DFT results

When Au8SiGeO8 in P-4 is calculated with r2SCAN (remark: doubtful: two programs disagree under PBEsol), the mean distance to the nearest neighbour is 1.872 Å, the lattice constant a is 7.128 Å and the lattice constant c is 5.420 Å.

When Ca₂Ag(10-10) surface in P-62m, No. 189 (thickness t = 21.2 Å) is calculated with r2SCAN, the mean distance to the nearest neighbour is 3.131 Å, the distance between the film's outermost nuclei is 19.84 Å and the shortest distance between two atoms is 2.933 Å.